Relaxed structures from a DFT study of Mo on Si's site at the C core of the basal 30° Shockley partial in SiC (P63mc)

They can include metastable forms and reference structures, such as a clean host or a free molecule. Learned potentials proposed many of the starting structures, and made any amorphous part.

The defect in the dipole's cell (C448MoSi447, net moment 2 μB), relaxed in r2SCAN:
896
Lattice="19.1785 -20.1684 -0.681 18.2296 20.1684 0.7312 0 0 12.3107" pbc="T T T"
Si 20.818 -2.199 0.13
C 15.396 -0.329 0.079
C 17.269 -17.957 0.194
Si 20.834 -17.332 0.2
C 20.897 -5.353 0.24
Si 19.105 -4.729 0.225
C 19.052 -2.834 0.153
C 24.432 -2.799 0.184
Si 15.491 -2.219 0.183
Si 26.208 -2.137 0.196
C 15.552 -15.435 0.286
C 20.887 -15.441 0.253
Si 19.113 -14.809 0.262
C 19.141 -12.913 0.291
C 24.498 -12.918 0.319
Si 15.585 -12.289 0.324
Si 20.925 -12.289 0.293
C 15.593 -10.405 0.323
C 20.932 -10.397 0.303
Si 17.369 -9.772 0.301
Si 22.713 -9.761 0.325
C 17.362 -7.88 0.282
C 22.706 -7.859 0.318
Si 15.583 -7.262 0.294
Si 20.918 -7.243 0.283
C 15.563 -5.376 0.265
Si 13.782 -4.757 0.301
Si 24.473 -4.695 0.278
C 13.74 -2.862 0.261
Si 10.258 -2.327 0.298
C 13.806 -12.905 0.363
C 10.257 -10.393 0.424
C 26.287 -10.399 0.388
Si 12.037 -9.776 0.372
C 12.033 -7.894 0.35
Si 10.252 -7.288 0.41
Si 26.284 -7.209 0.394
C 10.249 -5.414 0.41
C 26.28 -5.298 0.359
Si 28.07 -9.764 0.455
C 28.066 -7.853 0.48
Si 8.479 -4.782 0.492
Si 29.895 -4.698 0.545
C 8.481 -2.888 0.534
C 31.673 -5.349 0.598
C 29.939 -2.801 0.605
C 3.219 -2.846 0.668
Si 4.998 -2.225 0.651
Si 31.753 -2.191 0.691
Mo 8.731 0.27 0.684
C 5.075 -0.33 0.754
C 31.879 -0.297 0.838
Si 3.325 0.311 0.78
Si 35.419 0.321 0.84
Si 30.142 0.344 0.911
C 3.425 2.203 0.881
C 30.202 2.242 1.026
Si 7.033 2.813 0.962
Si 33.739 2.845 0.963
C 7.079 4.707 1.01
Si 5.296 5.35 0.973
Si 7.11 7.866 1.047
C 8.859 2.256 1.067
Si 28.48 2.971 1.142
Si 10.7 5.309 1.138
Si 32.017 5.373 1.069
C 10.691 7.22 1.132
C 28.49 4.826 1.162
Si 26.71 5.419 1.239
C 26.708 7.296 1.23
Si 12.474 7.857 1.211
Si 28.488 7.903 1.17
C 12.465 9.757 1.22
Si 24.926 10.397 1.225
C 24.928 12.278 1.219
C 24.998 2.252 1.315
C 12.497 4.687 1.264
C 23.182 4.752 1.321
Si 16.078 5.35 1.329
Si 21.404 5.372 1.342
C 16.052 7.247 1.286
C 21.384 7.264 1.309
Si 17.828 7.876 1.305
Si 23.154 7.896 1.283
C 17.818 9.765 1.293
C 23.149 9.775 1.264
Si 14.249 10.392 1.264
Si 19.597 10.398 1.292
C 14.253 12.292 1.284
C 19.603 12.292 1.299
Si 12.473 12.925 1.25
Si 17.827 12.915 1.309
Si 23.157 12.905 1.268
C 17.852 14.805 1.34
C 23.172 14.786 1.299
Si 16.081 15.439 1.34
Si 21.409 15.429 1.337
Si 25.073 0.353 1.436
C 14.34 2.191 1.421
C 19.707 2.216 1.427
Si 12.525 2.789 1.357
Si 17.919 2.837 1.425
Si 23.223 2.864 1.371
C 17.866 4.726 1.358
C 16.131 17.334 1.402
Si 17.921 17.964 1.419
C 23.343 -0.297 1.525
Si 19.807 0.32 1.532
C 18.001 19.859 1.499
C 18.059 -0.322 1.57
Si 14.445 0.299 1.588
C 19.929 -17.959 1.725
Si 18.165 -17.329 1.742
C 16.393 -2.846 1.723
C 21.73 -2.822 1.692
Si 18.15 -2.21 1.68
Si 23.501 -2.181 1.688
C 12.648 -0.349 1.674
C 18.214 -15.439 1.795
Si 16.446 -14.806 1.824
Si 21.788 -14.811 1.803
C 21.817 -12.913 1.832
Si 18.251 -12.29 1.835
C 18.26 -10.402 1.839
Si 20.039 -9.767 1.839
C 14.695 -7.882 1.842
C 20.031 -7.871 1.824
Si 18.248 -7.253 1.814
C 18.226 -5.365 1.776
C 23.581 -5.333 1.819
Si 16.441 -4.739 1.786
Si 21.782 -4.717 1.773
C 27.207 -2.72 1.816
Si 12.825 -2.233 1.792
C 16.471 -12.913 1.854
Si 12.924 -12.277 1.912
Si 23.604 -12.289 1.856
C 12.928 -10.399 1.903
C 23.609 -10.393 1.872
Si 14.703 -9.772 1.864
Si 25.393 -9.756 1.918
C 25.387 -7.845 1.922
Si 12.913 -7.268 1.877
Si 23.597 -7.229 1.862
C 12.894 -5.381 1.857
Si 11.114 -4.759 1.931
Si 27.191 -4.653 1.905
C 11.065 -2.83 1.928
Si 9.364 -9.777 1.971
C 9.362 -7.901 1.955
Si 7.589 -7.278 2.017
Si 28.965 -7.221 2.036
C 7.597 -5.4 2.041
C 28.975 -5.316 2.053
Si 5.834 -4.755 2.104
Si 7.645 -2.267 2.139
Si 29.051 -2.159 2.145
Si 32.581 -4.721 2.161
C 5.864 -2.864 2.167
C 32.631 -2.824 2.229
Si 2.346 -2.209 2.219
Si 34.431 -2.201 2.268
C 7.726 -0.398 2.338
C 2.417 -0.313 2.298
Si 0.665 0.319 2.319
Si 5.983 0.293 2.308
Si 27.635 0.55 2.347
C 34.52 -0.306 2.368
Si 32.761 0.329 2.403
Si 4.335 2.827 2.442
C 29.274 -0.293 2.455
C 6.112 2.184 2.463
C 32.845 2.219 2.497
C 4.389 4.72 2.495
Si 31.092 2.861 2.566
C 31.125 4.749 2.614
Si 7.999 5.324 2.574
C 8.007 7.232 2.593
C 27.62 2.368 2.705
Si 9.8 2.779 2.673
C 9.799 4.682 2.657
Si 29.37 5.417 2.693
C 29.377 7.294 2.701
Si 9.793 7.857 2.662
C 9.787 9.761 2.685
Si 11.57 10.396 2.749
Si 25.852 2.917 2.824
C 25.827 4.79 2.797
Si 13.396 5.332 2.805
Si 24.054 5.396 2.844
C 13.375 7.234 2.765
C 24.043 7.281 2.82
Si 15.155 7.868 2.813
Si 20.494 7.884 2.846
Si 25.818 7.902 2.775
C 15.144 9.76 2.809
C 20.486 9.769 2.829
C 25.815 9.775 2.756
Si 16.926 10.395 2.83
Si 22.262 10.401 2.808
C 11.57 12.303 2.775
C 16.932 12.292 2.843
C 22.267 12.288 2.81
Si 15.153 12.916 2.832
Si 20.495 12.914 2.839
C 11.612 2.148 2.905
C 22.357 2.23 2.929
Si 15.24 2.824 2.949
C 15.191 4.714 2.869
C 20.527 4.736 2.893
Si 18.746 5.361 2.89
C 18.721 7.255 2.851
C 15.178 14.809 2.864
C 20.515 14.8 2.871
Si 18.748 15.436 2.889
C 18.793 17.33 2.948
C 26.054 -0.247 2.989
Si 22.446 0.335 3.044
C 17.038 2.206 2.973
Si 20.577 2.847 2.951
C 15.4 -0.334 3.12
C 20.7 -0.311 3.09
Si 17.148 0.31 3.082
C 19.051 -2.834 3.233
Si 15.491 -2.223 3.248
Si 20.815 -2.199 3.21
C 17.269 -17.956 3.272
Si 20.831 -17.33 3.278
C 20.885 -15.44 3.331
Si 19.111 -14.808 3.34
C 15.563 -5.376 3.339
C 20.896 -5.353 3.319
Si 19.105 -4.729 3.304
C 13.742 -2.867 3.318
C 24.448 -2.787 3.26
Si 26.236 -2.117 3.28
Si 11.782 0.259 3.282
C 15.552 -15.434 3.363
C 13.807 -12.905 3.44
C 19.14 -12.913 3.369
C 24.498 -12.919 3.397
Si 15.585 -12.289 3.4
Si 20.924 -12.288 3.371
C 15.593 -10.405 3.397
C 20.932 -10.397 3.381
Si 12.037 -9.777 3.448
Si 17.369 -9.772 3.378
Si 22.713 -9.761 3.404
C 12.034 -7.895 3.427
C 17.362 -7.88 3.358
C 22.705 -7.861 3.397
Si 15.583 -7.262 3.371
Si 20.918 -7.244 3.362
C 26.282 -5.298 3.435
Si 13.783 -4.758 3.374
Si 24.479 -4.689 3.355
C 10.257 -10.392 3.501
C 26.287 -10.399 3.467
Si 28.071 -9.764 3.533
Si 10.254 -7.29 3.478
Si 26.285 -7.209 3.471
C 10.249 -5.419 3.48
C 28.067 -7.852 3.557
Si 8.478 -4.797 3.582
Si 29.893 -4.699 3.628
C 8.476 -2.927 3.649
Si 10.226 -2.315 3.581
C 31.672 -5.349 3.677
C 3.214 -2.846 3.742
C 29.935 -2.802 3.695
Si 4.99 -2.22 3.726
Si 31.748 -2.187 3.776
C 5.052 -0.324 3.819
Si 3.31 0.315 3.849
C 31.859 -0.293 3.934
Si 8.584 0.269 3.89
Si 35.421 0.321 3.918
Si 30.102 0.352 4.006
C 3.42 2.206 3.959
Si 7.032 2.809 4.04
Si 33.739 2.846 4.04
C 8.813 2.15 4.113
C 30.204 2.24 4.11
C 7.08 4.701 4.087
Si 5.297 5.348 4.051
Si 32.018 5.374 4.146
Si 7.11 7.866 4.126
C 10.213 -0.506 4.157
Si 28.474 2.927 4.228
C 28.486 4.802 4.244
Si 10.706 5.317 4.218
C 10.694 7.226 4.213
Si 28.487 7.905 4.248
C 12.506 4.695 4.338
Si 26.712 5.414 4.318
C 26.71 7.293 4.308
Si 12.476 7.859 4.29
C 12.466 9.758 4.298
C 23.149 9.775 4.342
Si 14.25 10.393 4.342
Si 24.926 10.398 4.302
C 24.928 12.28 4.295
Si 12.472 12.925 4.328
Si 23.157 12.907 4.344
C 24.998 2.261 4.389
Si 12.543 2.801 4.432
Si 23.224 2.866 4.445
C 17.865 4.725 4.436
C 23.182 4.753 4.398
Si 16.077 5.349 4.407
Si 21.405 5.373 4.419
C 16.052 7.246 4.364
C 21.384 7.264 4.387
Si 17.828 7.876 4.383
Si 23.154 7.896 4.36
C 17.818 9.765 4.371
Si 19.596 10.398 4.37
C 14.254 12.293 4.362
C 19.603 12.292 4.377
Si 17.827 12.915 4.387
C 17.852 14.804 4.419
C 23.172 14.789 4.373
Si 16.081 15.438 4.418
Si 21.408 15.43 4.413
Si 25.113 0.37 4.497
C 14.361 2.193 4.495
C 19.705 2.215 4.505
Si 17.917 2.835 4.503
C 16.132 17.334 4.479
Si 17.921 17.964 4.498
C 18.042 -0.32 4.648
C 23.363 -0.289 4.585
Si 19.798 0.32 4.61
C 18.001 19.859 4.578
C 12.845 -0.366 4.734
Si 14.536 0.298 4.653
C 19.93 -17.959 4.804
Si 18.165 -17.329 4.82
Si 21.784 -4.716 4.85
C 16.384 -2.843 4.8
C 21.734 -2.82 4.767
Si 18.144 -2.209 4.757
Si 23.506 -2.173 4.76
C 18.214 -15.439 4.874
Si 16.445 -14.806 4.903
Si 21.788 -14.81 4.881
C 16.47 -12.912 4.932
C 21.817 -12.912 4.909
Si 18.251 -12.29 4.913
Si 23.605 -12.292 4.934
C 18.259 -10.402 4.917
Si 14.708 -9.779 4.942
Si 20.038 -9.767 4.917
C 14.706 -7.895 4.92
C 20.03 -7.871 4.902
Si 18.246 -7.253 4.892
Si 23.598 -7.229 4.938
C 12.929 -5.421 4.934
C 18.223 -5.364 4.854
C 23.583 -5.334 4.893
Si 16.437 -4.738 4.863
C 27.198 -2.73 4.897
Si 12.874 -2.262 4.866
Si 12.924 -12.276 4.989
C 12.929 -10.399 4.98
C 23.61 -10.394 4.95
Si 9.366 -9.774 5.048
Si 25.393 -9.757 4.996
C 9.364 -7.895 5.033
C 25.388 -7.845 5
Si 12.931 -7.289 4.954
Si 11.155 -4.84 5.005
Si 27.188 -4.657 4.983
C 11.168 -3.01 5
Si 7.587 -7.282 5.097
Si 28.965 -7.223 5.115
C 7.589 -5.41 5.121
C 28.973 -5.32 5.131
Si 5.828 -4.758 5.182
Si 32.583 -4.723 5.238
C 5.842 -2.87 5.244
Si 7.602 -2.252 5.201
Si 29.022 -2.147 5.224
C 32.636 -2.827 5.305
Si 2.349 -2.209 5.298
Si 34.433 -2.201 5.345
C 7.608 -0.357 5.329
C 2.425 -0.313 5.382
C 34.526 -0.306 5.443
Si 0.667 0.318 5.401
Si 5.92 0.304 5.384
C 29.161 -0.262 5.516
Si 32.773 0.331 5.473
C 6.098 2.19 5.539
Si 4.33 2.833 5.52
C 32.848 2.22 5.574
Si 31.096 2.863 5.641
C 4.387 4.723 5.573
Si 8.004 5.315 5.648
Si 9.802 2.747 5.708
C 9.8 4.66 5.717
C 31.127 4.751 5.691
C 8.009 7.226 5.67
Si 9.794 7.856 5.74
C 27.591 2.372 5.778
Si 29.372 5.419 5.762
C 13.376 7.233 5.845
C 29.378 7.295 5.775
C 9.787 9.76 5.763
C 25.816 9.777 5.833
Si 11.57 10.396 5.827
C 10.247 -0.518 5.903
Si 25.837 2.928 5.899
C 25.822 4.797 5.876
Si 13.397 5.33 5.886
Si 24.051 5.399 5.921
C 18.721 7.255 5.928
C 24.042 7.283 5.897
Si 15.155 7.867 5.892
Si 20.494 7.884 5.924
Si 25.818 7.902 5.852
C 15.144 9.76 5.887
C 20.486 9.77 5.907
Si 16.926 10.394 5.908
Si 22.262 10.401 5.886
C 11.569 12.303 5.853
C 16.932 12.291 5.921
C 22.267 12.29 5.887
Si 15.153 12.916 5.91
Si 20.495 12.914 5.917
C 15.179 14.807 5.941
C 20.516 14.801 5.949
C 25.947 -0.285 6.046
C 11.641 2.155 5.958
C 22.36 2.23 6.006
Si 15.24 2.824 6.03
Si 20.579 2.847 6.028
C 15.192 4.714 5.95
C 20.529 4.735 5.97
Si 18.747 5.361 5.967
Si 18.749 15.436 5.967
C 18.795 17.33 6.027
Si 22.458 0.335 6.112
Si 27.59 0.554 6.141
C 17.038 2.206 6.055
C 15.4 -0.331 6.23
C 20.708 -0.311 6.162
Si 11.874 0.263 6.19
Si 17.148 0.311 6.179
C 19.053 -2.834 6.308
C 24.432 -2.799 6.339
Si 15.494 -2.22 6.337
Si 20.818 -2.199 6.285
C 17.268 -17.957 6.35
Si 20.833 -17.332 6.357
C 15.552 -15.435 6.442
C 20.886 -15.442 6.409
Si 19.112 -14.809 6.418
C 19.141 -12.913 6.447
Si 20.925 -12.289 6.449
C 17.363 -7.88 6.437
Si 15.584 -7.263 6.449
Si 20.918 -7.244 6.438
C 15.565 -5.378 6.42
C 20.897 -5.353 6.395
Si 19.106 -4.729 6.38
Si 24.473 -4.695 6.433
C 13.747 -2.867 6.414
Si 26.208 -2.137 6.352
C 13.806 -12.905 6.518
C 24.502 -12.926 6.474
Si 15.585 -12.289 6.479
C 15.593 -10.405 6.478
C 20.932 -10.398 6.459
C 26.288 -10.401 6.544
Si 12.037 -9.778 6.527
Si 17.369 -9.773 6.456
Si 22.714 -9.761 6.481
C 12.034 -7.897 6.505
C 22.706 -7.86 6.474
Si 26.284 -7.209 6.55
C 26.28 -5.298 6.515
Si 13.785 -4.76 6.456
Si 10.252 -2.327 6.477
C 10.257 -10.394 6.578
Si 28.07 -9.764 6.611
C 28.066 -7.853 6.635
Si 10.253 -7.292 6.564
C 10.25 -5.422 6.563
Si 8.48 -4.792 6.644
Si 29.895 -4.698 6.7
C 8.489 -2.914 6.685
C 31.673 -5.349 6.754
C 3.217 -2.846 6.824
C 29.939 -2.801 6.76
Si 4.995 -2.223 6.809
Si 31.753 -2.191 6.847
Si 8.669 0.246 6.76
C 5.066 -0.328 6.916
Si 3.319 0.312 6.941
C 31.879 -0.297 6.994
Si 35.418 0.321 6.997
C 3.424 2.203 7.038
Si 30.142 0.344 7.066
Si 7.052 2.787 7.107
Si 33.738 2.845 7.118
Si 5.304 5.339 7.127
C 8.852 2.114 7.163
C 30.202 2.242 7.181
C 7.091 4.686 7.162
Si 32.017 5.374 7.224
Si 7.112 7.862 7.203
Si 28.48 2.971 7.297
C 28.49 4.826 7.317
Si 10.7 5.3 7.29
C 10.691 7.215 7.288
Si 28.488 7.902 7.325
C 12.5 4.686 7.418
Si 26.71 5.419 7.395
C 16.053 7.247 7.441
C 26.708 7.296 7.385
Si 12.474 7.856 7.367
Si 23.154 7.895 7.439
C 12.465 9.756 7.375
C 17.818 9.765 7.449
C 23.149 9.774 7.42
Si 14.249 10.391 7.419
Si 19.597 10.398 7.448
Si 24.926 10.396 7.38
C 14.253 12.292 7.439
C 24.927 12.276 7.374
Si 12.472 12.925 7.406
Si 23.158 12.906 7.423
C 24.998 2.252 7.47
Si 12.53 2.787 7.509
Si 23.223 2.864 7.526
C 17.867 4.726 7.514
C 23.182 4.752 7.476
Si 16.079 5.351 7.485
Si 21.404 5.372 7.497
C 21.384 7.264 7.465
Si 17.829 7.876 7.461
C 19.603 12.292 7.455
Si 17.827 12.915 7.465
C 17.851 14.804 7.496
C 23.173 14.789 7.454
Si 16.08 15.438 7.496
Si 21.409 15.43 7.493
Si 25.073 0.352 7.591
C 14.346 2.189 7.575
C 19.708 2.216 7.582
Si 17.92 2.837 7.581
C 16.13 17.334 7.558
Si 17.919 17.964 7.576
C 18.062 -0.322 7.724
C 23.342 -0.297 7.68
Si 14.462 0.296 7.743
Si 19.809 0.321 7.686
C 17.997 19.859 7.657
C 21.73 -2.822 7.847
Si 18.152 -2.21 7.835
Si 23.501 -2.181 7.843
C 12.681 -0.358 7.824
C 19.93 -17.959 7.881
Si 18.166 -17.329 7.898
C 18.227 -5.365 7.931
Si 16.443 -4.74 7.941
Si 21.782 -4.717 7.929
C 16.396 -2.847 7.877
Si 12.836 -2.242 7.943
C 18.215 -15.44 7.951
Si 16.446 -14.806 7.98
Si 21.793 -14.815 7.957
C 16.471 -12.914 8.009
C 21.819 -12.916 7.986
Si 18.252 -12.29 7.99
Si 23.607 -12.293 8.01
C 18.26 -10.402 7.994
C 23.61 -10.396 8.027
Si 14.704 -9.774 8.019
Si 20.039 -9.768 7.994
C 14.697 -7.885 7.998
C 20.031 -7.872 7.979
Si 12.916 -7.272 8.032
Si 18.248 -7.253 7.969
Si 23.597 -7.229 8.017
C 12.9 -5.388 8.012
C 23.581 -5.333 7.974
C 27.207 -2.72 7.971
Si 12.924 -12.277 8.067
C 12.929 -10.401 8.058
Si 9.364 -9.78 8.125
Si 25.393 -9.758 8.073
C 9.362 -7.905 8.109
C 25.387 -7.846 8.078
Si 11.12 -4.774 8.082
Si 27.191 -4.653 8.06
C 11.08 -2.857 8.075
Si 7.589 -7.283 8.171
Si 28.965 -7.222 8.192
C 7.597 -5.41 8.192
C 28.975 -5.316 8.208
Si 5.838 -4.754 8.258
Si 32.581 -4.721 8.317
C 5.876 -2.86 8.318
Si 7.666 -2.266 8.264
Si 29.051 -2.159 8.3
C 7.823 -0.374 8.338
C 32.631 -2.825 8.385
Si 2.346 -2.209 8.374
Si 34.43 -2.201 8.424
Si 6.026 0.282 8.441
C 2.417 -0.314 8.457
C 34.519 -0.306 8.524
Si 0.664 0.318 8.477
Si 27.635 0.55 8.503
C 29.273 -0.293 8.611
Si 32.761 0.329 8.559
C 6.13 2.171 8.614
Si 4.346 2.818 8.594
C 4.396 4.712 8.65
C 32.844 2.219 8.653
Si 31.092 2.861 8.722
Si 8.003 5.309 8.725
C 8.009 7.222 8.747
Si 9.79 2.724 8.79
C 9.794 4.645 8.794
C 31.125 4.749 8.769
Si 29.37 5.417 8.849
Si 9.793 7.853 8.815
C 9.787 9.758 8.84
C 27.62 2.368 8.86
C 13.376 7.233 8.921
C 29.377 7.294 8.857
Si 25.817 7.901 8.931
C 25.815 9.774 8.911
Si 11.569 10.395 8.905
C 11.569 12.302 8.93
C 11.617 2.132 9.048
Si 25.852 2.917 8.979
C 15.193 4.714 9.024
C 20.528 4.736 9.048
C 25.827 4.79 8.952
Si 13.397 5.33 8.959
Si 18.746 5.361 9.046
Si 24.054 5.396 8.999
C 18.721 7.255 9.006
C 24.043 7.28 8.975
Si 15.155 7.867 8.969
Si 20.494 7.884 9.001
C 15.144 9.76 8.964
C 20.486 9.769 8.985
Si 16.926 10.394 8.985
Si 22.262 10.4 8.963
C 16.931 12.291 8.999
C 22.267 12.288 8.964
Si 15.153 12.916 8.988
Si 20.495 12.914 8.994
C 15.178 14.808 9.019
C 20.516 14.8 9.026
Si 18.748 15.435 9.044
C 26.054 -0.247 9.145
C 17.041 2.206 9.129
C 22.357 2.23 9.084
Si 15.243 2.824 9.104
Si 20.578 2.847 9.107
C 18.793 17.329 9.103
C 20.7 -0.311 9.245
Si 17.155 0.31 9.238
Si 22.446 0.335 9.2
C 15.411 -0.335 9.276
C 17.269 -17.957 9.427
Si 20.837 -17.334 9.432
C 19.051 -2.834 9.389
C 24.448 -2.787 9.415
Si 15.495 -2.223 9.403
Si 20.815 -2.199 9.365
Si 26.236 -2.117 9.435
Si 11.815 0.244 9.41
C 15.552 -15.435 9.518
C 20.888 -15.443 9.486
Si 19.113 -14.81 9.495
C 19.141 -12.914 9.524
Si 20.925 -12.29 9.526
C 20.932 -10.398 9.536
Si 17.37 -9.773 9.533
C 17.363 -7.88 9.513
Si 15.584 -7.263 9.527
Si 20.918 -7.244 9.517
C 15.566 -5.378 9.494
C 20.896 -5.353 9.475
Si 13.786 -4.762 9.529
Si 19.105 -4.729 9.459
Si 24.479 -4.689 9.51
C 13.748 -2.871 9.472
C 13.807 -12.905 9.595
C 24.5 -12.924 9.552
Si 15.585 -12.29 9.555
C 15.593 -10.406 9.553
C 26.288 -10.401 9.621
Si 12.038 -9.779 9.603
Si 22.713 -9.762 9.558
C 12.036 -7.899 9.582
C 22.705 -7.861 9.551
Si 10.254 -7.297 9.632
Si 26.285 -7.209 9.626
C 10.251 -5.431 9.632
C 26.282 -5.298 9.591
C 10.257 -10.392 9.657
Si 28.07 -9.765 9.688
C 28.067 -7.853 9.712
Si 8.48 -4.806 9.727
Si 10.243 -2.347 9.705
C 31.672 -5.35 9.832
Si 29.893 -4.699 9.783
C 8.484 -2.94 9.782
C 29.935 -2.803 9.85
C 3.219 -2.846 9.894
Si 4.999 -2.225 9.876
Si 31.748 -2.187 9.931
C 5.082 -0.329 9.956
Si 8.619 0.236 9.966
Si 3.329 0.311 9.997
C 31.859 -0.293 10.09
Si 35.421 0.321 10.074
C 3.43 2.201 10.112
C 10.256 -0.542 10.215
Si 30.101 0.352 10.161
Si 7.045 2.794 10.193
Si 33.739 2.846 10.195
C 7.086 4.691 10.242
Si 5.302 5.341 10.206
C 8.826 2.123 10.264
C 30.204 2.24 10.265
Si 32.018 5.373 10.302
Si 7.111 7.863 10.279
Si 28.474 2.927 10.384
C 28.486 4.802 10.399
Si 10.703 5.304 10.36
C 10.691 7.217 10.362
Si 12.474 7.855 10.443
Si 28.487 7.904 10.404
C 24.998 2.261 10.544
C 12.504 4.689 10.489
Si 26.712 5.414 10.473
C 16.052 7.246 10.519
C 21.384 7.264 10.542
C 26.709 7.293 10.463
Si 17.828 7.876 10.539
Si 23.154 7.895 10.516
C 12.465 9.756 10.453
C 17.818 9.765 10.526
C 23.149 9.775 10.497
Si 14.249 10.391 10.497
Si 19.596 10.398 10.525
Si 24.927 10.397 10.458
C 14.253 12.292 10.517
C 19.603 12.291 10.533
C 24.929 12.279 10.452
Si 12.472 12.924 10.484
Si 17.827 12.915 10.542
Si 23.158 12.905 10.498
C 23.173 14.787 10.526
C 14.361 2.192 10.648
Si 12.541 2.795 10.578
Si 23.224 2.865 10.601
C 17.865 4.725 10.592
C 23.182 4.753 10.554
Si 16.076 5.349 10.563
Si 21.405 5.373 10.575
C 17.852 14.804 10.574
Si 16.081 15.438 10.573
Si 21.409 15.429 10.567
C 16.132 17.333 10.635
C 23.363 -0.289 10.741
Si 25.113 0.37 10.652
C 19.705 2.215 10.661
Si 17.916 2.835 10.66
Si 17.921 17.963 10.653
C 18.001 19.859 10.734
C 18.043 -0.32 10.806
Si 14.545 0.299 10.806
Si 19.798 0.32 10.767
C 21.734 -2.819 10.922
Si 18.144 -2.209 10.914
Si 23.506 -2.173 10.915
C 12.86 -0.365 10.879
C 19.933 -17.96 10.958
Si 18.167 -17.33 10.975
C 18.215 -15.44 11.028
Si 21.79 -14.812 11.035
Si 18.246 -7.253 11.047
C 18.223 -5.364 11.01
C 23.583 -5.334 11.048
Si 16.437 -4.738 11.02
Si 21.784 -4.716 11.005
C 16.384 -2.843 10.958
Si 12.875 -2.263 11.017
Si 16.446 -14.806 11.058
C 16.471 -12.913 11.087
C 21.817 -12.914 11.064
Si 12.924 -12.276 11.144
Si 18.251 -12.29 11.068
Si 23.605 -12.291 11.088
C 12.929 -10.399 11.136
C 18.259 -10.402 11.072
C 23.609 -10.394 11.104
Si 14.708 -9.78 11.097
Si 20.038 -9.768 11.072
Si 25.393 -9.757 11.15
C 14.708 -7.897 11.075
C 20.03 -7.871 11.057
Si 12.933 -7.292 11.11
Si 23.597 -7.229 11.093
C 12.933 -5.427 11.09
Si 27.188 -4.657 11.138
C 11.175 -3.031 11.14
C 27.197 -2.73 11.052
Si 9.366 -9.774 11.205
C 9.365 -7.895 11.189
C 25.388 -7.845 11.155
Si 11.158 -4.853 11.156
Si 7.589 -7.281 11.253
Si 28.965 -7.223 11.27
C 7.591 -5.407 11.276
C 28.973 -5.32 11.287
Si 5.826 -4.764 11.336
Si 7.602 -2.279 11.325
Si 32.583 -4.723 11.394
C 5.839 -2.882 11.396
Si 29.022 -2.147 11.379
C 7.619 -0.414 11.365
C 32.636 -2.827 11.46
Si 2.354 -2.21 11.451
Si 34.433 -2.201 11.5
C 2.436 -0.314 11.53
Si 5.952 0.294 11.534
C 34.526 -0.306 11.598
Si 0.673 0.317 11.553
Si 32.773 0.331 11.628
C 29.161 -0.262 11.672
C 6.113 2.185 11.696
C 32.848 2.22 11.73
Si 4.337 2.828 11.674
C 4.39 4.72 11.728
Si 31.096 2.863 11.796
C 31.127 4.751 11.846
Si 7.999 5.317 11.803
C 8.008 7.228 11.825
C 10.29 -0.571 11.877
C 27.591 2.372 11.933
Si 9.813 2.761 11.86
C 9.799 4.669 11.869
Si 29.372 5.42 11.918
C 29.378 7.295 11.931
Si 9.793 7.854 11.892
C 9.787 9.759 11.917
C 25.822 4.797 12.032
Si 13.393 5.327 12.04
C 13.374 7.231 11.999
Si 15.154 7.866 12.046
Si 25.818 7.902 12.008
C 15.144 9.759 12.042
C 25.816 9.777 11.989
Si 11.57 10.395 11.982
Si 22.262 10.401 12.041
C 11.569 12.302 12.008
C 22.268 12.29 12.042
C 11.64 2.157 12.113
Si 25.837 2.928 12.054
C 15.189 4.714 12.105
C 20.529 4.735 12.125
Si 18.746 5.361 12.123
Si 24.051 5.4 12.077
C 18.721 7.255 12.084
C 24.042 7.283 12.053
Si 20.494 7.884 12.079
C 20.486 9.77 12.062
Si 16.925 10.394 12.063
C 16.932 12.291 12.076
Si 15.153 12.916 12.065
Si 20.496 12.914 12.072
C 15.179 14.807 12.097
C 20.518 14.801 12.103
Si 18.75 15.436 12.122
C 25.947 -0.285 12.201
C 17.036 2.206 12.211
C 22.36 2.23 12.161
Si 15.237 2.824 12.185
Si 20.579 2.847 12.184
C 18.797 17.331 12.181
C 20.708 -0.311 12.318
Si 11.863 0.261 12.325
Si 17.146 0.311 12.337
Si 22.458 0.335 12.267
Si 27.589 0.554 12.297
